{"formula": "Cr₂IrTe₆", "sg": "No. 12", "xc": "r2SCAN+rVV10", "D(E_F) with spin-orbit interaction [per eV per atom]": 0.51}
{"formula": "TaNiRh₂", "sg": "No. 123", "xc": "r2SCAN", "D(E_F) with spin-orbit interaction [per eV per atom]": 0.38, "spin-orbit-corrected cohesive energy E_coh [eV/atom]": 6.20}